Calculated properties

| formula | system | method | remark | segregation energy relative to a substitutional site in bulk Cu (negative = favorable segregation) [eV] |
|---|---|---|---|---|
| Cl at the Σ9 (221)[1-10] symmetric tilt grain boundary in fcc Cu | substituting on the most open Cu site, one solute atom per 0.77 nm² | r²SCAN | this method missed its lab check | -0.72 |